{"formula": "H-covered Si(001)-2×1", "case": "reaction SiCl2(g) + H* → SiHCl2* (insertion in a surface bond) at a surface Si atom, 2.36 nm² cell", "xc": "transition-state theory on rev-vdW-DF2//r2SCAN+rVV10", "remark": "not checked against measurements", "log10 of the reaction rate per free site in s⁻¹ from the gas at 1 Torr and 400 °C": 0.2, "log10 of the reaction rate per free site in s⁻¹ from the gas at 1 Torr and 600 °C": 0.6, "log10 of the reaction rate per free site in s⁻¹ from the gas at 1 Torr and 800 °C": 0.8, "log10 of the reaction rate per free site in s⁻¹ from the gas at 1 Torr and 1000 °C": 1.0, "lg(k/s⁻¹), adsorbed state → TS, at 400 °C": 7.6, "lg(k/s⁻¹), adsorbed state → TS, at 600 °C": 8.7}
{"formula": "amorphous SiO2 with 4.1 F per nm²", "case": "etch step (*O)SiF3 + COF2(g) → *OCOF + SiF4(g) (COF2 breaking the last Si-O back bond; once the site has reacted with 1 HF), at the Si that starts bonded to F at 1.56, F at 1.57, F at 1.57 and O at 1.61 Å, whose 1.61 Å bond breaks, 1.45 nm² cell", "xc": "transition-state theory on HSE06-D3(BJ)//r2SCAN+rVV10", "remark": "r2SCAN+rVV10 missed its lab check on barriers; one patch of a glass that a learned potential made; one site of one small amorphous model; the surface is metastable, as it has a lower form", "log10 of the reaction rate per free site in s⁻¹ from the gas phase at 1 Torr and 25 °C": -21.8, "log10 of the reaction rate per free site in s⁻¹ from the gas phase at 1 Torr and 250 °C": -12.4, "log10 of the reaction rate per free site in s⁻¹ from the gas phase at 1 Torr and 600 °C": -7.2, "log₁₀[k(25 °C)/s⁻¹] for reaction from the adsorbed complex": -13.8, "log₁₀[k(250 °C)/s⁻¹] for reaction from the adsorbed complex": -3.6}
{"formula": "clean Si(001) 2×1", "case": "reaction SbH3(g) → SbH2* + H* (dissociative adsorption) at the two atoms of one dimer (bare Ge and bare Ge), 2.36 nm² cell", "xc": "transition-state theory on RPBE//r2SCAN+rVV10", "remark": "r2SCAN+rVV10 missed its lab check on barriers; a barrierless path may exist", "log10 of the reaction rate per free site in s⁻¹ from the gas at 1 Torr and 400 °C": -0.7, "log10 of the reaction rate per free site in s⁻¹ from the gas at 1 Torr and 600 °C": 0.1, "log10 of the reaction rate per free site in s⁻¹ from the gas at 1 Torr and 800 °C": 0.6, "log10 of the reaction rate per free site in s⁻¹ from the gas at 1 Torr and 1000 °C": 1.0, "lg(k/s⁻¹), adsorbed state → TS, at 400 °C": 7.9, "lg(k/s⁻¹), adsorbed state → TS, at 600 °C": 9.0}